Simulation summary

r2SCAN gives a Zn atom (bonded to 4 O; 2.45 Å from the defect) at an O vacancy holding two H (charge +2; as one H on metal and a hydroxyl; the missing O was bonded to 3 In and 1 Zn; nearest metals Zn at 2.1 Å, In at 2.1 Å, In at 2.2 Å, In at 2.7 Å and Zn at 2.8 Å) in amorphous In-Zn oxide (In:Zn = 1:3) (remark: such values missed their lab check; a learned potential made the glass) a QCC C_Q for Zn-67 of 25.1 MHz and a η (EFG) of 0.41. HSE06 on r2SCAN geometries predicts that a Zn atom (bonded to 4 O at 1.97 to 2.05 Å) in amorphous In-Zn oxide (In:Zn = 1:1) (defect-free, quenched sample 4) (remark: such values missed their lab check; a learned potential made the glass; the sign means little, as η is near 1) has a QCC C_Q for Zn-67 of 13.2 MHz. HSE06 on r2SCAN geometries gives a Zn atom (bonded to 4 O; 3.88 Å from the defect) at an O vacancy (charge 0; the missing O was bonded to 4 In; nearest metals In at 1.7 Å, In at 1.9 Å, In at 2.4 Å, In at 2.7 Å and In at 3.6 Å) in amorphous In-Ga-Zn oxide (In:Ga:Zn = 2:1:1) (remark: such values missed their lab check; a learned potential made the glass) a QCC C_Q for Zn-67 of -15.3 MHz. r2SCAN predicts that a Zn atom (neighbours O at 1.92, 2.01, 2.05, 2.12 and 2.32 Å; nearest metal Zn at 3.03 Å; 2.64 Å from the defect) at interstitial H (charge +1; as a hydroxyl; nearest metals Zn at 2.3 Å, Zn at 2.6 Å, Zn at 2.7 Å, In at 2.8 Å and In at 2.8 Å) in non-crystalline In–Ga–Zn oxide with [In]:[Ga]:[Zn] = 4:2:3 (remark: such values missed their lab check; a learned potential made the glass) has a QCC C_Q for Zn-67 of 40.7 MHz and a η (EFG) of 0.47. LAK on r2SCAN geometries gives a Zn atom (bonded to 5 O at 2.00 to 2.12 Å) in amorphous InGaZnO4 (cooled at 3 K/ps) (defect-free, quenched sample 1) (remark: such values missed their lab check; a learned potential made the glass; the sign means little, as η is near 1) a QCC C_Q for Zn-67 of -14.3 MHz. r2SCAN predicts that a Zn atom (with a share of the trapped electrons; neighbours O at 1.92, 2.04 and 2.10 Å; nearest metal In at 2.52 Å; 4.68 Å from the defect) at an O vacancy holding one H (charge -1; as H on metal; the missing O was bonded to 1 In, 1 Ga and 2 Zn; nearest metals Ga at 1.5 Å, Zn at 1.9 Å, Zn at 2.6 Å, In at 2.7 Å and Ga at 3.6 Å) in non-crystalline In–Ga–Zn oxide with [In]:[Ga]:[Zn] = 1:3:2 (remark: such values missed their lab check; a learned potential made the glass; it may ionize in a larger cell; metals trap two of the electrons, and in HSE06 such forms are almost never as stable as charge +1) has a QCC C_Q for Zn-67 of -21.2 MHz and a η (EFG) of 0.79. r2SCAN predicts that a Zn atom (bonded to 5 O at 1.94 to 2.17 Å) in non-crystalline In–Ga–Zn oxide with [In]:[Ga]:[Zn] = 1:1:2 (sample 1, generated by quenching, no defect introduced) (remark: such values missed their lab check; a learned potential made the glass; the sign means little, as η is near 1) has a QCC C_Q for Zn-67 of -23.6 MHz and a η (EFG) of 0.99. HSE06 on r2SCAN geometries gives a Zn atom (neighbours O at 1.93, 1.97 and 2.00 Å; H at 1.67 Å; nearest metal Zn at 2.80 Å; 1.67 Å from the defect) at interstitial H (charge -1; as H on metal; nearest metals Zn at 1.7 Å, In at 1.9 Å, Zn at 2.8 Å, Zn at 2.9 Å and Zn at 3.2 Å) in non-crystalline In–Ga–Zn oxide with [In]:[Ga]:[Zn] = 1:3:6 (remark: such values missed their lab check; a learned potential made the glass; usually not the lowest form at this charge; the sign means little, as η is near 1) a QCC C_Q for Zn-67 of 13.1 MHz and a η (EFG) of 0.97.